Simulation summary

When a neutral lanthanum vacancy (V$_{\mathrm{La}}$) (site 2 of 2) in LaGe$_3$ [R$\bar{3}$m] (48 atoms per supercell) is calculated with WC, the N(E) within ~0.4 eV of E$_F$ is 0.445 states/eV per atom.

We ran GGA-PBEsol on neutral fluorine at an interstitial site (F$_{\mathrm{i}}$) in BaIrRhO$_6$ [P312] (27 atoms per supercell) and found that its N(E) within ~0.4 eV of E$_F$ is 0.593 states/eV per atom.

We ran AM05 on a neutral ruthenium-on-iron antisite defect (Ru$_{\mathrm{Fe}}$) (next to 4 Fe and 4 Ru) in RuFe$_2$Ga [F$\bar{4}$3m] (32 atoms per supercell) and found that its N(E) within ~0.4 eV of E$_F$ is 1.073 states/eV per atom, its spin polarisation near the Fermi level is -6.55 %, its total magnetization of the cell is 40.27 μ_B and its maximum site-projected spin moment is 2.642 μ_B.

We ran GGA-PBEsol on Fe$_4$Pd$_3$Ni [I4/mmm] and found that its N(E) within ~0.4 eV of E$_F$ is 0.744 states/eV per atom, its spin polarisation near the Fermi level is -51.19 % and its maximum site-projected spin moment is 2.869 μ_B.

We ran r2SCAN+SOC on lead at the silver position (Pb$_{\mathrm{Ag}}$) in PtAgCu$_5$Al [R3m] (site fraction 1/4) and found that its N(E) within ~0.4 eV of E$_F$ is 0.320 states/eV per atom.

We ran GGA-PBEsol on a neutral calcium-on-barium antisite defect (Ca$_{\mathrm{Ba}}$) (4-fold site) in Ba$_3$CaMg [Cmcm] (30 atoms per supercell) and found that its N(E) within ~0.4 eV of E$_F$ is 1.398 states/eV per atom.

When a neutral nickel vacancy (V$_{\mathrm{Ni}}$) (site 3 of 4) in Mn$_2$PtNi$_9$ [Cmmm] (24 atoms per supercell) is calculated with HSE06 hybrid DFT, the N(E) within ~0.4 eV of E$_F$ is 0.250 states/eV per atom, the spin polarisation near the Fermi level is -24.62 %, the total magnetization of the cell is 32.58 μ_B and the maximum site-projected spin moment is 4.042 μ_B.

When lithium at the nickel position (Li$_{\mathrm{Ni}}$) in CoNiZn$_2$ [Fm$\bar{3}$m] (site fraction 1/8) is calculated with GAM, the N(E) within ~0.4 eV of E$_F$ is 0.805 states/eV per atom.